First-principles data

Q: What does GGA-PBEsol give for CsYMnCl₆ (No. 162)?
A: The formation enthalpy is -1.8 eV/atom.